| formula | case | functional | result |
|---|---|---|---|
| the product complex of the gas-phase protolysis WH2Cp2 + PH3 → WH2(PH2)Cp + CpH | singlet | ωB97X-D3(BJ) | H–C separation for the bond created by the reaction 1.10 angstrom; Mayer bond order for the hydrogen–carbon bond established in the course of the reaction 0.94 |
| the transition state of the gas-phase protolysis SiH(CH3)2(N(CH3)2) + H2 → SiH2(CH3)(N(CH3)2) + CH4 | singlet path | ωB97X-D3(BJ) | distance between the H and C atoms of the bond being made 1.38 angstrom; Mayer bond order of the forming H-C bond 0.36 |